With r2SCAN+U, we obtain for Fe3NbV2(PO4)6 in R3, No. 146 an electron density of states mass of 4.2 m_e, an effective density of conduction states at 300 K of 2.2e+20 per cm³, a distance to the next conduction band of its spin of 0.06 eV, a distance to the conduction bottom of the other spin of 0.22 eV, a hole density of states mass of 20 m_e and an effective density of valence states at 300 K of 2.3e+21 per cm³.

With DFT (r2SCAN), we obtain for Ca3Ta4O12F2 in R-3m, No. 166 an electron density of states mass of 1.4 m_e, an effective density of conduction states at 300 K of 4e+19 per cm³, a distance to the next conduction band of 0.00 eV, a hole mass of 2.8 m_e, a hole density of states mass of 8.6 m_e and an effective density of valence states at 300 K of 6.3e+20 per cm³.

Calculations on Ti2FePdBi2 in I-42d with DFT (r2SCAN) yield an electron density of states mass of 3.0 m_e, an effective density of conduction states at 300 K of 1.3e+20 per cm³, a distance to the next conduction band of its spin of 0.00 eV, a distance to the conduction bottom of the other spin of 0.02 eV, a hole mass of 0.97 m_e and a hole density of states mass of 2.5 m_e.

Calculations on Sr4GaON3 in Pbca with DFT (r2SCAN) yield an electron density of states mass of 0.31 m_e, an effective density of conduction states at 300 K of 4.3e+18 per cm³, a distance to the next conduction band of 0.23 eV, a hole mass of 1.0 m_e, a hole density of states mass of 2.5 m_e and an effective density of valence states at 300 K of 1e+20 per cm³.

Calculations on MgV2O4 in P1 with r2SCAN+U yield an electron density of states mass of 7.8 m_e, an effective density of conduction states at 300 K of 5.5e+20 per cm³, a distance to the next conduction band of its spin of 0.03 eV, a distance to the conduction bottom of the other spin of 0.02 eV, a hole mass of 17 m_e and a hole density of states mass of 8.7 m_e.

With DFT (r2SCAN), we obtain for TcAlSi in P4/nmm an electron density of states mass of 1.7 m_e, an effective density of conduction states at 300 K of 5.5e+19 per cm³, a distance to the next conduction band of 1.64 eV, a hole mass of 0.57 m_e, a hole density of states mass of 1.4 m_e and an effective density of valence states at 300 K of 4.2e+19 per cm³.

Calculations on Cs2Y2ZrS6 in C2/m with r2SCAN+rVV10 yield an electron density of states mass of 0.93 m_e, an effective density of conduction states at 300 K of 2.3e+19 per cm³, a distance to the next conduction band of 0.37 eV, a hole mass of 0.90 m_e, a hole density of states mass of 2.2 m_e and an effective density of valence states at 300 K of 8.2e+19 per cm³.

Calculations on SrCaPbCl6 (strontium calcium lead chloride) in P42nm, No. 102 with r2SCAN+rVV10 yield an electron density of states mass of 9.8 m_e, an effective density of conduction states at 300 K of 7.7e+20 per cm³, a distance to the next conduction band of 0.00 eV, a hole mass of 2.1 m_e, a hole density of states mass of 7.5 m_e and an effective density of valence states at 300 K of 5.1e+20 per cm³.

Calculations on C4H8N2O2S in P-1 with r2SCAN+rVV10 yield an electron density of states mass of 5.6 m_e, an effective density of conduction states at 300 K of 3.3e+20 per cm³, a distance to the next conduction band of 0.18 eV, a hole mass of 9.5 m_e, a hole density of states mass of 11 m_e and an effective density of valence states at 300 K of 9.1e+20 per cm³.

With DFT (r2SCAN), we obtain for Y2CuInS4 in Cmcm an electron density of states mass of 0.91 m_e, an effective density of conduction states at 300 K of 2.2e+19 per cm³, a distance to the next conduction band of 0.00 eV, a hole mass of 0.69 m_e, a hole density of states mass of 0.73 m_e and an effective density of valence states at 300 K of 1.6e+19 per cm³.

Calculations on tungsten(VI) fluoride in Pnma, No. 62 with r2SCAN+rVV10 yield an electron density of states mass of 16 m_e, an effective density of conduction states at 300 K of 1.6e+21 per cm³, a distance to the next conduction band of 0.00 eV, a hole mass of 13 m_e, a hole density of states mass of 13 m_e and an effective density of valence states at 300 K of 1.2e+21 per cm³.

Calculations on LiCuGa2Te4 (lithium copper gallium telluride) in I-4, No. 82 with r2SCAN+rVV10 yield an electron density of states mass of 0.44 m_e, an effective density of conduction states at 300 K of 7.4e+18 per cm³, a distance to the next conduction band of 0.35 eV, a hole mass of 0.57 m_e, a hole density of states mass of 0.70 m_e and an effective density of valence states at 300 K of 1.5e+19 per cm³.

Calculations on Na2PdO3 (sodium palladium oxide) in C2/m, No. 12 with DFT (r2SCAN) yield an electron density of states mass of 2.6 m_e, an effective density of conduction states at 300 K of 1.1e+20 per cm³, a distance to the next conduction band of 0.22 eV, a hole mass of 2.4 m_e, a hole density of states mass of 4.6 m_e and an effective density of valence states at 300 K of 2.5e+20 per cm³.

Calculations on Na3CeY2Se6 (sodium cerium yttrium selenide) in C2/m, No. 12 with r2SCAN+rVV10 yield an electron density of states mass of 1.1 m_e, an effective density of conduction states at 300 K of 2.9e+19 per cm³, a distance to the next conduction band of its spin of 0.09 eV, a distance to the conduction bottom of the other spin of 0.07 eV, a hole density of states mass of 22 m_e and an effective density of valence states at 300 K of 2.6e+21 per cm³.

Calculations on AgBSe2 in P-1 with r2SCAN+rVV10 yield an electron density of states mass of 1.1 m_e, an effective density of conduction states at 300 K of 2.8e+19 per cm³, a distance to the next conduction band of 0.73 eV, a hole mass of 0.97 m_e, a hole density of states mass of 2.2 m_e and an effective density of valence states at 300 K of 8.3e+19 per cm³.

Calculations on MgZn4Co6O16 (magnesium zinc cobalt oxide) in Cm, No. 8 with r2SCAN+U yield an electron density of states mass of 3.9 m_e, an effective density of conduction states at 300 K of 1.9e+20 per cm³, a distance to the next conduction band of its spin of 0.29 eV, a distance to the conduction bottom of the other spin of 0.56 eV, a hole mass of 11 m_e and a hole density of states mass of 7.6 m_e.